Calculated properties

m-Hf0.5Zr0.5O2 (111) slab in vacuum (P21/c, 6 cation layers), alternating Hf and Zr planes, bare slab, 2 Gd replacing Hf plus 1 O vacancy per 49 Å² in-plane cell, dopants one cation layer below the surface by one-shot HSE06 on r²SCAN+rVV10 orbitals and geometries (remark: not checked against measurements) → solution energy (taking up bixbyite Gd2O3 and giving off monoclinic HfO2) 0.029 eV per Gd
free-standing TiO2 in the rutile structure (P42/mnm, (110) slab, thickness = 6 cation layers), 2×1 cell, bare, 2 Gd and 1 V_O per 38 Å² cell with Gd substituted for Ti, dopants in the outermost cation layer by LDA on r²SCAN+rVV10 geometries (remark: not checked against measurements; includes a lasting rearrangement of the host) → solution energy (taking up bixbyite Gd2O3 and giving off rutile TiO2) 0.234 eV per Gd, change on doping in the vacuum-level step (face near the dopants minus far face) -0.47 eV